Computed values

Q: What does DFT-PBEsol give for the band of the C-C stretch of CH3 bonded to C (mixed with the C-C stretch of CH2 bonded to C and Si; one mode per cell) at the reacting site after the step O-H* + Si(nPr)Cl3 → O-Si(nPr)Cl2* + HCl on hydroxylated monoclinic HfO2(-111), with 2.3 terminal OH and 2.3 bridging OH per nm² (1.3 nm² cell) (remark: the product may have lower forms)?
A: The mean length of the bonds involved in the stretch is 1.523 Å.

Q: What does r2SCAN+rVV10 give for the band of the O-H stretch of hydrogen-bonded OH bonded to Hf and Si (one mode per cell) at the reacting site before the step O-HfCl3* + H2Se → O-HfCl2(SeH)* + HCl (earlier: HfCl4 binds at O-H and loses Cl as HCl) on α-cristobalite SiO2(101) with 4.9 single silanols per nm² (1.6 nm² cell)?
A: The mean length of the bonds involved in the stretch is 0.978 Å, the longitudinal Cartesian force constant between the bonded atoms is 42.9 eV/Å² and the hydrogen-to-oxygen distance in the hydrogen bond is 2.15 Å.

Q: What does DFT-PBEsol give for the band of the symmetric C-H stretch of CH2 bonded to C and Ru (2 modes per cell) at the reacting site after the step Ru(dmbd)(CO)3 → Ru(dmbd)(CO)2* + CO (dmbd = 2,3-dimethylbutadiene) on β-Si₃N₄(0001) functionalized with NH₂ at 6.0/nm² and NH at 6.0/nm² (A_cell = 1.5 nm²) (remark: the product may have lower forms)?
A: The mean length of the bonds involved in the stretch is 1.097 Å.

Task: estimate the rev-vdW-DF2 result for the band of the symmetric Ru-F stretch of F bonded to three Ru (2 modes per cell) at the reacting site before the step WF4* → WF3* + F* (earlier: WF6 dissociates at its bond to F, then the fragment gives F to the face) on adsorbate-free Ru(0001) (A_cell = 1.0 nm²).
Answer: mean length of the bonds involved in the stretch 2.261 Å

Task: estimate the rev-vdW-DF2 result for the band of the Mo-Cl stretch of Cl bonded to Mo (mixed with the wag of NH2 bonded to Si; motion of the slab's own bonds; 2 modes per cell) at the reacting site after the step N-H* + MoO2Cl2 → N-MoO2Cl* + HCl on NH₂/H-terminated Si(100)-(2×1) (one of each per dimer, all NH₂ on the same side of the dimer row) (A_cell = 1.2 nm²) (remark: the product may have lower forms).
Answer: mean length of the bonds involved in the stretch 2.287 Å

Task: estimate the rev-vdW-DF2 result for the band of the Al-Cl stretch of Cl bonded to Al (one mode per cell) at the reacting site after the step O-AlCl2* + H2O → O-AlCl(OH)* + HCl (earlier: AlCl3 monomer binds at O-H and loses Cl as HCl) on amorphous InGaZnO₄ surface model (OH coverage = 6.9 nm⁻²) (A_cell = 1.2 nm²) (remark: one small patch, and a learned potential made the glass; the product may have lower forms).
Answer: mean length of the bonds involved in the stretch 2.122 Å